DFT results

isolated MgO(100) slab of 4 cation planes built from the B1 (Fm-3m) phase, bare
functional: r2SCAN+rVV10
remark: the same calculation in HSE06 missed its lab check; the k-mesh can miss a band edge
ionisation potential from the bulk valence band maximum averaged over the two faces: 5.46 eV